Calculations on FeSb (10-10) (P6₃/mmc) (13.7-Å-thick slab) with GGA-PBEsol yield a mean distance to the nearest neighbour of 2.511 Å, a distance between the film's outermost nuclei of 12.47 Å and a shortest distance between two atoms of 2.427 Å.
With GGA-PBEsol, we obtain for the (11-20) surface of Sn2SeTe (R-3m) (8.7 Å film) a mean distance to the nearest neighbour of 2.823 Å, a distance between the film's outermost nuclei of 6.644 Å and a shortest distance between two atoms of 2.772 Å.